Simulation summary

Compound, Symmetry, Case, Functional, Remark, Result, experiment
ordered Hf₀.₅Ti₀.₅OS, "P2₁, No. 4", -, r2SCAN+rVV10, -, average volume per atom 14.1 A^3/atom, -
Cs₂Li₂HfO₄, "C2/m, No. 12", (110) surface, r²SCAN, -, surface energy γ 0.46 J m-2, -
vacancy-ordered double perovskite cesium tellurium iodide, -, -, r2SCAN+rVV10, -, D_calc 4.81 g/cc; energy relative to competing phases -81 meV atom⁻¹; cohesive energy 2.37 eV per atom, density = 4.7 g/cm³ (cubic)
MoBO₃, "R3̄c, No. 167", temperature: 300, r2SCAN+U, without scattering by spins, "lattice thermal conductivity along the most conductive direction at 300 K (BTE, r2SCAN+U) 39.18 W m⁻¹ K⁻¹; average κL at 300 K without isotope scattering (r2SCAN+U, phonon BTE) 40.65 W m⁻¹ K⁻¹; κph,a (300 K, r2SCAN+U BTE) 39.18 W m⁻¹ K⁻¹; b-axis lattice thermal conductivity κl at T = 300 K from Boltzmann transport theory at the r²SCAN+U level 39.18 W m⁻¹ K⁻¹; c-axis lattice thermal conductivity at 300 K from the Boltzmann transport equation with r2SCAN+U 34.41 W m⁻¹ K⁻¹", -
A15 Mo₃Ir, -, -, GGA-PBEsol, -, D_calc 13.23 g/cc; energy relative to competing phases 71 meV atom⁻¹; DOS(EF) 1.22 per eV per atom, -
CaC₅, "C2/m, No. 12", ISPIN = 1, r²SCAN, -, D_calc 2.73 g/cc; cohesive energy 6.73 eV per atom; DOS(EF) 0.20 per eV per atom, -
ordered WTe₀.₅Se₁.₅, "P3m1, No. 156", -, r2SCAN+rVV10, -, total magnetic moment per atom 0.00 Bohr magnetons per atom, -
InGe₂Te, "P3̄m1, No. 164", carriers: both, HSE, -, smallest HSE06 direct gap between the top two valence bands near the band edge 0.24 eV; contrast in directionality between electrons and holes with the HSE06 hybrid functional 78.4; average effective mass of the heavier carrier (HSE06) 0.27 m_0, -
Sc₂FeCu, "Fm3̄m, No. 225", (110) surface, r²SCAN, -, surface energy γ 1.43 J m-2, -
ordered Sn₀.₁₂₅Ge₀.₅Si₀.₃₇₅, "I4̄2m, No. 121", -, r²SCAN, -, D_calc 4.47 g/cc; energy relative to competing phases 42 meV atom⁻¹; cohesive energy 4.06 eV per atom, -
LiBe5NOF12, C2, (001) surface, r2SCAN+D3, -, surface energy γ 0.23 J m-2, -
Rb2PtAs2, Cmcm, -, HSE, -, calculated bandgap 1.17 eV, -